Computed values

Formula & Space group & System & Functional & Result \\
\hline
4Hc-tantalum diselenide & - & selenium-site silicon (site 2 of 4), Si doping level: 12.5% & HSEsol & DOS near E$_F$ (about ±0.4 eV) 0.493 states/eV per atom \\
IrCo5Ni & I4mm & (100) surface, 6.3 Å film & PBEsol & DOS near E$_F$ (about ±0.2 eV) 1.235 states/eV per atom; spin polarisation of the electronic states near the Fermi level -49.05 %; largest atomic spin magnetic moment 1.916 μB \\
orthorhombic B1 Ga1 In2 Sb4 & Pmm2, orthorhombic & indium-site lead, 1 out of 8 & PBEsol & substitution energy E$_{sub}$ 0.91 eV \\
rhombohedral intermetallic Ba$_4$Au$_3$ & R-3m, rhombohedral & - & PET-OMat-S (machine-learned potential) & bulk modulus K 23 GPa \\